[r2SCAN] SrRhTeO6 [P-31c, #163], (10-10) slab, outermost layer Te (out of RhTe), subsurface a half-occupied layer of O, a half-occupied layer of O, Rh (out of RhTe) and Sr2O4: outward relaxation of surface Te atoms relative to the slab center = 0.04 Å
[HSE06] MgGa4O7 [C2/c, #15], Mn replacing Mg: (+2/+1) thermodynamic transition level above the valence band edge = 0.05 eV, (+2/+1) thermodynamic transition level below the conduction band edge = 4.46 eV, (+1/0) thermodynamic transition level above the valence band edge = 2.32 eV, (+1/0) thermodynamic transition level below the conduction band edge = 2.18 eV
[HSE06] BaBi6O4(PO4)4 [P-1, #2], (010) slab, outermost layer a half-occupied layer of O, subsurface a half-occupied layer of O, P, a half-occupied layer of O and O, from the bulk band edges: conduction band minimum below the vacuum level = 4.59 eV
[r2SCAN] V3Ge0.75Al0.25 [Pm-3n, #223], random solid solution: average magnitude of the local V spin moment (atomic spheres) = 0.66 Bohr magnetons